DFT results

1. AlN₄Sc₃ (#47): RPBE (remark: doubtful: it includes the strain energy of another functional's geometry) total-energy difference E − E(ordered I4/mmm) -15.70 meV per atom
2. FeNi₂ (#65): DFT (PBEsol) (remark: doubtful: it includes the strain energy of another functional's geometry) total-energy difference E − E(ordered I4/mmm) -17.93 meV per atom
3. Cd₂F₆Sn (#63): DFT (PBEsol) (remark: doubtful: it includes the strain energy of another functional's geometry) total-energy difference E − E(ordered I4/mmm) -3.091 meV per atom
4. Pb₃S₂Te (#63): PBE0 (remark: doubtful: it includes the strain energy of another functional's geometry) total-energy difference E − E(ordered I4/mmm) -5.585 meV per atom
5. C₄NbTa₃ (#47): revPBE (remark: doubtful: it includes the strain energy of another functional's geometry) total-energy difference E − E(ordered I4/mmm) -0.833 meV per atom
6. Pb4S3Se (Cmmm): SevenNet-l3i5 (machine-learned potential) total-energy difference E − E(ordered I4/mmm) -0.957 meV per atom
7. InN₄Sc₂Y (#67): PW91 (remark: doubtful: it includes the strain energy of another functional's geometry) total-energy difference E − E(ordered I4/mmm) -27.78 meV per atom
8. Al₂Mg (#65): DFT (PBEsol) (remark: doubtful: it includes the strain energy of another functional's geometry) total-energy difference E − E(ordered I4/mmm) -7.418 meV per atom
9. Co₂NiSi₆ (#63): DFT (PBE) (remark: doubtful: it includes the strain energy of another functional's geometry) total-energy difference E − E(ordered I4/mmm) -3.066 meV per atom
10. Zr2NbN3 (Cmcm): TPSS (remark: doubtful: it includes the strain energy of another functional's geometry) total-energy difference E − E(ordered I4/mmm) 3.388 meV per atom
11. Al₆Cu₂Ru (#65): DFT (PBEsol) (remark: doubtful) total-energy difference E − E(ordered I4/mmm) -2.554 meV per atom
12. Pb₃STe₂ (#139), ordered, space group I4mm: DFT (PBEsol) total-energy difference E − E(ordered I4/mmm) 0.000 meV per atom
13. Hf2NbN3 (Cmcm): PET-OMAD-S (machine-learned potential) total-energy difference E − E(ordered I4/mmm) 7.634 meV per atom
14. C₃Hf₂Zr (#63): SevenNet-l3i5 (machine-learned potential) total-energy difference E − E(ordered I4/mmm) 1.186 meV per atom
15. CHf₃N₂ (#63): r²SCAN+rVV10 (remark: doubtful: it includes the strain energy of another functional's geometry) total-energy difference E − E(ordered I4/mmm) -5.398 meV per atom